Simulation summary

Within DFT-r2SCAN, La2Au2GeIn (No. 156) (+1% strain applied along the [1-100] axis) is found to have an average DOS within approximately ±0.2 eV of the Fermi level of 0.554 states/eV per atom, an E_strain of 0.528 meV atom⁻¹ and a uniaxial stress σ (positive in tension) of 0.657 GPa.
Within SevenNet-0 (machine-learned potential), Zr2HfS6 (zirconium hafnium sulfide) (No. 164) is found to have a formation energy from the elements of -1.39 eV/atom.
Within PET-OMat-S (machine-learned potential), Li3Zn intermetallic (No. 225) (in the unit cell of Li3Au) (remark: without LO-TO splitting) is found to have a highest Γ-point phonon frequency of 393 cm⁻¹.
Within PBE+D3(BJ), CuBiSCl2 (Cmcm) is found to have an effective mass of electrons of 0.43 m_e.
WZ GaAs was studied in PET-OMAD-S (machine-learned potential), where its VRH shear modulus G equals 36.73 GPa, its E_Hill equals 92.73 GPa, its elastic stiffness constant C11 equals 118.2 GPa, its elastic stiffness constant C12 equals 47.29 GPa, its elastic stiffness constant C13 equals 27.87 GPa and its elastic stiffness constant C33 equals 142.7 GPa. In experiments on GaAs (F-43m), the Young's modulus is 117 GPa. In experiments on GaAs (phase not stated), the shear modulus is 46.6 GPa (isotropic average).
Within DFT-PBEsol, Ag5CuSn2 intermetallic (No. 25) (ε_biax = +1.5% in the (001) plane) is found to have an average DOS within approximately ±0.2 eV of the Fermi level of 0.257 states/eV per atom and a direction-averaged in-plane stress σ_ip (positive for tension) of 1.966 GPa.
InSe (indium selenide) (No. 194) was studied in DFT-PBE, where its average DOS within approximately ±0.2 eV of the Fermi level equals 0.334 states/eV per atom.
Within DFT (LDA), cubic perovskite SrNbO3 (No. 221) is found to have an average DOS within approximately ±0.2 eV of the Fermi level of 0.225 states/eV per atom.
Within DFT-PBE, CsLiPb2Cl6 (cesium lithium lead chloride) (No. 123) (under 1.5 GPa) is found to have an effective mass of electrons of 0.29 m_e.
Ti2GaAl (Pmmm) (+2% biaxial strain in the (001) plane) was studied in DFT-PBEsol, where its calculated band gap equals 0.00 eV.
CaV2O6 (calcium vanadium oxide) (No. 12) (+0.5% strain applied along the [001] axis) was studied in SevenNet-l3i5 (machine-learned potential), where its E_strain equals 0.059 meV atom⁻¹ and its uniaxial stress σ (positive in tension) equals 0.251 GPa.
Within DFT-PBEsol, a sheet of GeInSbTe4 is found to have a formation energy from the elements of -0.12 eV/atom.
TiO2-II (ε_biax = -1.5% in the (001) plane) was studied in GFN1-xTB (tight binding), where its E_strain equals 3.212 meV atom⁻¹ and its direction-averaged in-plane stress σ_ip (positive for tension) equals -3.815 GPa.
TiNbRu4Al2 intermetallic (No. 25) was studied in DFT (LDA) (remark: doubtful: it includes the strain energy of another functional's geometry), where its formation energy from the elements equals -0.39 eV/atom.
wurtzite SiGe (P63mc) (+1.2% biaxial strain in the (0001) plane) was studied in DFT-r2SCAN, where its out-of-plane strain normal to (0001) equals -0.279 %.
Within AM05, Ta3Mo5 intermetallic (No. 47) is found to have a volume per atom of 16.0 Å³ per atom.
Within PBE+D3(BJ), WMoS3Se (No. 8) (ε_biax = +1.5% in the (100) plane) is found to have an a of 24.24 Å, a b-axis length of 3.234 Å, a unit cell dimension c of 5.603 Å, a mass per unit volume of 6.902 g cm⁻³, an average nearest-neighbor distance of 2.433 Å and a shortest bond length from W to its first coordination sphere of 2.403 Å.
BaCaAsI (No. 25) was studied in PBEsol+D3(BJ), where its volume per atom equals 44.5 Å³ per atom.
Within WC, Ga3NPSb (No. 156) (remark: doubtful: it includes the strain energy of another functional's geometry) is found to have a formation energy from the elements of 0.01 eV/atom.
Within DFT-PBE, SnPbGeSi3N8 (Pm) (-2% biaxial strain in the (001) plane) is found to have an E_strain of 7.915 meV atom⁻¹ and a direction-averaged in-plane stress σ_ip (positive for tension) of -4.978 GPa.
Within DFT-PBE, Al2SeS (No. 31) (under 2 GPa) is found to have a calculated minimum direct energy gap of 1.947 eV.
SnSi11 (tin silicide) (No. 115) (ε_biax = +2% in the (001) plane) was studied in DFT-PBEsol, where its lowest optical phonon frequency at Γ (imaginary shown as negative) equals 65.78 cm⁻¹.
Within DFT-PBEsol, Pd2Si (P-62m) is found to have an average DOS within approximately ±0.2 eV of the Fermi level of 0.197 states/eV per atom.
Al4AsSb3 (No. 8) (ε_biax = +1.5% in the (010) plane) was studied in PBE0, where its calculated band gap equals 1.97 eV.
A 2D sheet of HfSSe (in the unit cell of PtSSe) was studied in DFT-PBE, where its VBM depth below vacuum equals 5.67 eV.
Within PET-OMat-S (machine-learned potential), HgBa2Ca2Pd3O8 (P4/mmm) is found to have a volume per atom of 16.6 Å³ per atom.
Within DFT-r2SCAN, Ti2Sn3O10 (titanium tin oxide) (No. 65) is found to have a formation energy from the elements of -2.43 eV/atom.
Within DFT-PBEsol, Na2MnNiO4 (sodium manganese nickel oxide) (No. 119) (ε_biax = -2.4% in the (100) plane, all other strains zero) is found to have a net magnetic moment μ of 0.43 Bohr magnetons per atom.
Within PET-MAD-S 1.6 (machine-learned potential), Ba2NbSnO6 (barium niobium tin oxide) (No. 123) (under 12 GPa) is found to have a volume per atom of 13.2 Å³ per atom.
Within RPBE, HgBe2S3 (mercury beryllium sulfide) (No. 186) (remark: doubtful) is found to have a lowest optical phonon frequency at Γ (imaginary shown as negative) of 24.10 cm⁻¹.
Within EAM (force field), B2 NiAl (remark: without LO-TO splitting) is found to have a highest Γ-point phonon frequency of 274 cm⁻¹.
AgNO2 (No. 44) (+2.4% strain applied along the [100] axis) was studied in GW (G0W0@PBE), where its calculated minimum direct energy gap equals 3.644 eV.